DFT results

Ga3AlP4 in P-43m, Ga-site Gd (GdGa), ordered compound, μi set to the pure elements | HSE06 (remark: the guest's 4f shell is frozen; not checked against measurements) | formation energy for EF in the middle of the band gap -0.01 eV | most stable charge state with the Fermi level at midgap 0.00 e | defect formation energy of the 0 charge state for EF at the valence band edge -0.01 eV
Mg3CdTe4 in P-43m, Te-site Bi (BiTe), ordered compound, μi set to the pure elements | rev-vdW-DF2 with HSE06 band edges (remark: not checked against measurements) | formation energy for EF in the middle of the band gap 2.30 eV | most stable charge state with the Fermi level at midgap -1 e
MgZn3Se4 in P-43m, Al on Zn's site, an ordered alloy, with the pure elements as reservoirs | r²SCAN with HSE06 band edges (remark: not checked against measurements) | formation energy for EF in the middle of the band gap -0.48 eV | most stable charge state with the Fermi level at midgap 1 e
c-boron nitride, B-site Gd (GdB), atoms exchanged with reservoirs of the pure elements | r²SCAN with HSE06 band edges (remark: not converged with the cell's size; the guest's 4f shell is frozen; not checked against measurements) | formation energy for EF in the middle of the band gap 10.85 eV | most stable charge state with the Fermi level at midgap 0.00 e
BiSbTe3 in P2/m, Sb-site Rh (RhSb), ordered compound, μi set to the pure elements | rev-vdW-DF2 with HSE06 band edges (remark: an unsure finite-size correction; not checked against measurements) | formation energy for EF in the middle of the band gap 0.13 eV | most stable charge state with the Fermi level at midgap 0.00 e
zincblende cadmium(II) telluride, Cd-site Ba (BaCd), atoms exchanged with reservoirs of the pure elements | HSE06 (remark: not checked against measurements) | formation energy for EF in the middle of the band gap -1.31 eV | most stable charge state with the Fermi level at midgap 0.00 e | defect formation energy of the 0 charge state for EF at the valence band edge -1.31 eV
rhombohedral lanthanum aluminum oxide in R-3c, La-site Rh (RhLa), atoms exchanged with reservoirs of the pure elements | rev-vdW-DF2 with HSE06 band edges (remark: not checked against measurements) | formation energy for EF in the middle of the band gap 9.87 eV | most stable charge state with the Fermi level at midgap -1 e
rhombohedral Bi2Se3 in R-3m, interstitial Mg, with the pure elements as reservoirs | r²SCAN+rVV10 with HSE06 band edges (remark: a lower state may be missing; not checked against measurements) | formation energy for EF in the middle of the band gap -2.05 eV | most stable charge state with the Fermi level at midgap 2 e